DFT results

DFT (PBEsol) gives the (010) surface of M-type GdTaO4 (C2/c) (16.5 Å film) a magnetic moment per atom of 1.17 μ_B/atom.
DFT-LDA gives the (001) surface of VSnS4 (P21/c) (6.2 Å film) a magnetic moment per atom of 0.16 μ_B/atom.